Computed values

| compound | space group | theory | magnetization M [μB per atom] |
|---|---|---|---|
| KLaCuTe4 | P4/nmm, No. 129 | r2SCAN+rVV10 | 0.00 |